DFT results

## Ag-Zn-In compound Ag₅Zn₂In₂ (space group P1̄)
DFT (r2SCAN) results
electrons per atom (filled shells, Ag 4d): 9.8
band centre from the Fermi level (filled shells, Ag 4d): -5.26 eV
electrons per atom (filled shells, Zn 3d): 10
band centre from the Fermi level (filled shells, Zn 3d): -7.82 eV
electrons per atom (filled shells, In 5s): 1.3
band centre from the Fermi level (filled shells, In 5s): -6.03 eV